We ran r2SCAN-D4//ωB97X-D3(BJ) on the gas-phase dissociative electron attachment e⁻ + TMCTS → C3H13O4Si4 (SMILES C[SiH]1O[SiH]O[SiH](C)O[SiH](C)O1) + CH3⁻ (parent molecule: 2,4,6,8-tetramethylcyclotetrasiloxane) (remark: not checked against measurements) and found that its thermochemical threshold energy at 0 K is 3.87 eV.
We ran r2SCAN on an O atom (bonded to 2 In and 1 Zn; 3.14 Å from the defect) at an O vacancy holding one H (charge -1; as H on metal; the missing O was bonded to 1 In, 1 Ga and 1 Zn; nearest metals Ga at 1.4 Å, In at 1.8 Å, Zn at 2.2 Å, In at 3.2 Å and Zn at 3.3 Å) in amorphous In-Ga-Zn-O (In:Ga:Zn = 4:2:3) (remark: such values missed their lab check; a learned potential made the glass; it may ionize in a larger cell; metals trap two of the electrons, and in HSE06 such forms are almost never as stable as charge +1) and found that its quadrupole coupling C_Q of ¹⁷O is 4.82 MHz and its field-gradient asymmetry η is 0.63.
We ran PBEsol on the W–vacancy pair in platinum (Fm-3m, #225) (in the energetically most favorable arrangement on its migration route) (remark: this method missed its lab check) and found that its relaxation volume is -6.6 Å³.
When Nb7Ru6B8 (P6/m, #175) (cell and coordinates from the r²SCAN meta-GGA) is calculated with HSE06 + Boltzmann transport with a constant mean free path (remark: the same calculation in r2SCAN missed its lab check; so anisotropic that a polycrystal's value can lie far from the mean), the apparent carrier density from the size of the mean Hall coefficient at 295 K is 1.49 ×10²² cm⁻³ and the Hall mobility at 295 K per nm of mean free path is 1.71 cm²/(V s).
We ran scalar-relativistic PBE0 on a two-atom system of uncharged Ne and Lu in free space (lowest state found, referenced to the free atoms) (remark: not checked against measurements) and found that its interaction energy (1.2 Å apart) is 32.33 eV, its interaction energy (1.3 Å apart) is 21.10 eV, its interaction energy (1.4 Å apart) is 13.69 eV, its interaction energy (1.5 Å apart) is 8.877 eV, its interaction energy (1.6 Å apart) is 5.780 eV and its interaction energy (1.8 Å apart) is 2.555 eV.
When a free-standing (001) film of 6 cation layers cut from monoclinic (P21/c) ZrO2 (with 1 × (O added as a peroxide) on each face per 27 Å² cell) is calculated with HSE06 on r2SCAN+rVV10 geometries (remark: not checked against measurements), the surface energy (mean of both faces, relative to the crystal and free O2 at 0 K) is 1.62 J/m2, the energy relative to the bulk monoclinic (P21/c) phase and free O2 at 0 K is 453.6 meV per cation, the energy change from the bare film (per O added as a peroxide, taking up O2, negative if favorable) is 0.248 eV, the magnitude of the difference between its faces' vacuum levels is 0.01 eV and the change in ionisation energy from the bare film (from the bulk band edge, mean of both faces) is -0.04 eV.
When the reaction cyclo[CH(Si)CHCHCHCH]* → (Cp)* + Si* on Si-terminated hexagonal MoSi2(10-11) is calculated with rev-vdW-DF2 (remark: not checked against measurements), the reaction energy (each species adsorbed separately) is 0.65 eV.
We ran HSE06 on r2SCAN geometries on an In atom (neighbours O at 2.11, 2.13, 2.19 and 2.19 Å; nearest metal Zn at 3.05 Å; 1.94 Å from the defect) with the most spin in its sphere at an O vacancy (charge +1; the missing O was bonded to 3 In; nearest metals In at 1.9 Å, In at 2.2 Å, In at 2.9 Å, Zn at 3.1 Å and Zn at 3.2 Å) in non-crystalline In-Zn oxide of metal composition In:Zn = 1:5 (remark: a learned potential made the glass; it may ionize in a larger cell; this form is never the stable one in HSE06) and found that its net s spin on the atom (in its PAW sphere) is 0.072 electrons, its net p spin on the atom (in its PAW sphere) is 0.044 electrons and its net d spin on the atom (in its PAW sphere) is 0.013 electrons.
When AlH(N(CH3)2)2 on the Al/Co-terminated CoAl(110) surface is calculated with detailed balance with unit sticking on optB88-vdW//rev-vdW-DF2 (remark: the same calculation in rev-vdW-DF2 missed its lab check on binding energies; some starts fell apart, so it may be short-lived), the log10 of the desorption rate constant in s⁻¹ (200 °C) is -14.9, the log10 of the desorption rate constant in s⁻¹ (300 °C) is -8.9 and the log10 of the desorption rate constant in s⁻¹ (400 °C) is -4.8.
When the gas-phase reaction TaF5(SMe2) → TaF5 + Me2S is calculated with ωB97M(2)//PBE0-D3(BJ) (remark: not checked against measurements), the bond dissociation enthalpy at 298 K is 100.7 kJ/mol.
When ZrCl4 adsorbed on an amorphous Si2N2O surface terminated with 1.7 NH2, 3.4 OH and 3.4 NH groups per nm² (non-dissociative adsorption, θ = 0.85 nm⁻²) is calculated with r2SCAN+rVV10 (remark: one small patch, and a learned potential made the glass; the surface is metastable, as it has a lower form), the deformation energy of the surface is 0.77 eV, the deformation energy of the adsorbate is 0.82 eV, the interaction energy of the deformed adsorbate and surface is -3.35 eV, the nonlocal dispersion term of the adsorption energy is -0.43 eV, the zero-point energy change on adsorption is 0.02 eV and the highest harmonic wavenumber of the adsorbate is 380 cm-1.
When an F atom (bonded to 3 Ru of the surface; one of 3 alike) of the adsorbed product of the step WF4* → WF3* + F* (earlier: WF6 dissociates at its bond to F, then the fragment gives F to the face) on pristine ruthenium (0001) substrate (adsorbed at a surface density of 0.99 × 10¹⁴ per cm²) is calculated with PBEsol ΔSCF on r2SCAN+rVV10 geometries (remark: not checked against measurements; the product may have lower forms), the core-level F 1s binding-energy shift (relative to F bonded to W in gaseous WF6, after adding the adsorbate-free surface's work function) is -4.86 eV.
We ran rev-vdW-DF2//r2SCAN+rVV10 on the reaction In (second layer) + Si (top layer) → In (top layer) + Si (second layer) (direct exchange between the top two layers; the two bonded atoms swap places directly, with no adatom or vacancy to help) on clean Si(001)-2×1, strained by +1.5% in its plane (2.44 nm² cell) (remark: not checked against measurements) and found that its reaction energy is -0.55 eV.
When the etch step (*Ge)3GeCl + H2O(g) → (*Ge)2GeCl(OH) + *GeH (H2O breaking the Ge-Ge back bond) on Ge(111) surface with each topmost Ge atom bonded to one Cl atom (simulation box with 1.25 nm² in-plane area) is calculated with transition-state theory on r2SCAN+rVV10 (remark: this method missed its lab check on barriers), the log10 of the rate of crossing the barrier in s⁻¹ (from the gas at 1 Torr, per free site, 25 °C) is -31.6, the log10 of the rate of crossing the barrier in s⁻¹ (from the gas at 1 Torr, per free site, 250 °C) is -17.2, the log10 of the rate of crossing the barrier in s⁻¹ (from the gas at 1 Torr, per free site, 600 °C) is -9.4 and the log10 of the rate constant of crossing the barrier in s⁻¹ (from the adsorbed state, 25 °C) is -25.8.
We ran rev-vdW-DF2 on the band of the Si-O stretch of OH bonded to Si (mixed with the motion of the slab's own bonds; symmetric Si-O stretch of OH bonded to Si; the lower in wavenumber of 2 such; one mode per cell) at the reacting site after the step O-H* + SiMe3Cl → O-SiMe3* + HCl on SiO2 (amorphous, surface OH: 4.1 nm⁻²) (computational cell 1.5 nm² in area) (remark: one small patch, and a learned potential made the glass; the product may have lower forms) and found that its mean length of the stretching bonds is 1.646 Å.
When rutile TiO2 with 2 Al for Ti and 1 O vacancy in 8 formula units (lowest arrangement found, (110) film clamped to the lattice of MoO2, space group P1, the ideal rutile cell's axes a ≤ b) is calculated with LDA (remark: the same calculation in r2SCAN+rVV10 missed its lab check; the cell is polar, so this may be a frozen ferroelectric's response; r2SCAN+rVV10 missed a lab check of how strain shifts anatase's soft mode; undoped rutile TiO2 comes out much too soft), the soft-mode frequency along a is 92 cm-1, the soft-mode frequency along b is 92 cm-1, the soft-mode frequency along c is 126 cm-1, the soft-mode share of the ionic permittivity along a is 0.41, the soft-mode share of the ionic permittivity along b is 0.41 and the soft-mode share of the ionic permittivity along c is 0.26.
We ran HSE06 on r2SCAN+rVV10 geometries on layered hexagonal (held flat) AlN with Ca on 8.33% of the cation sites and O on 8.33% of the anion sites (stress-free, one quasi-random Al44Ca4N44O4 cell) (remark: not checked against measurements) and found that its highest filled level relative to the wurtzite phase's (aligned at the anions) is 0.64 eV and its lowest empty level relative to the wurtzite phase's (aligned at the anions) is 0.25 eV.
When the Ti(HCl)NCl2* fragmentation step giving TiNCl2* + HCl* on a TiN(100) slab with an N/Ti mixed termination is calculated with harmonic transition-state theory on rev-vdW-DF2 (remark: this method missed its lab check on barriers; a bond is so stretched that an adsorbate may be little more than its pieces; freeing the products takes more than this barrier; a reactant or product has no intact minimum), the log10 of the forward rate constant in s⁻¹ (200 °C) is 11.8, the log10 of the forward rate constant in s⁻¹ (300 °C) is 12.0 and the log10 of the forward rate constant in s⁻¹ (400 °C) is 12.1.
When the reaction MgCp2 → Mg(C5H5)* + C5H5* (dissociative adsorption) on clean Si(100)-p(2×2) with buckled dimers (slab model with a 1.18 nm² lateral cell) is calculated with r2SCAN+rVV10, the zero-point correction to the activation barrier (from an intermediate) is -0.02 eV, the zero-point correction to the transition-state energy (relative to the separated reactants) is 0.00 eV, the zero-point correction to the adsorption energy before reaction is 0.02 eV and the zero-point correction to the reaction energy (from the separated reactants to the product) is 0.02 eV.
We ran r2SCAN on substitutional N on the O site adjacent to substitutional F on the O site in HZO (Pc, #7) (polar orthorhombic phase, Hf and Zr in alternate (001) planes, charge 0, on the O site with 2 Zr at 2.04 to 2.16 Å and 1 Hf at 2.13 Å and the O site with 2 Hf at 2.12 to 2.24 Å and 2 Zr at 2.15 to 2.26 Å, atom: N with 2 Zr at 2.10 to 2.20 Å, 2 Hf at 2.12 to 2.17 Å, 1 F at 2.53 Å and 4 O at 2.60 to 2.72 Å, part of the defect) and found that its Bader charge of N (ground state) is -1.67 e.
We ran PBE0-D3(BJ) on the gas-phase reaction NbCl4(hmds) → NbCl4 + hmds (hmds: bis(trimethylsilyl)amido) (remark: not checked against measurements) and found that its bond dissociation enthalpy at 298 K is 300.3 kJ/mol and its reaction entropy at 298 K and 1 bar is 244 J/(mol K).
We ran CCSD(T)//PBE0-D3(BJ) on the gas-phase reaction Sr(OtBu)2 → Sr(OH)(OtBu) + Me2C=CH2 (remark: not checked against measurements) and found that its reaction enthalpy at 298 K is 65.3 kJ/mol.
When an Al vacancy defect adjacent to substitutional Ga on the Al site in corundum (alumina) (charge -3, atom: Ga with 6 O at 1.80 to 2.18 Å, part of the defect) is calculated with r2SCAN ΔSCF (remark: such values missed their lab check, which had only other elements), the core-level Ga 2p binding-energy shift (relative to Ga on Al's site at charge 0) is -1.12 eV, the initial-state part of the Ga 2p shift (relative to Ga on Al's site at charge 0) is -1.14 eV and the final-state (screening) part of the Ga 2p shift (relative to Ga on Al's site at charge 0) is 0.02 eV.
When an O vacancy with added N near the interface of amorphous Al2O3 on amorphous InGaZnO4 (0.4 Å into the amorphous Al2O3 from interface 2) is calculated with r2SCAN (remark: one site in one model; not checked against measurements), the binding energy (positive if bound) relative to a free N atom (charge 0 before and after) is 4.84 eV.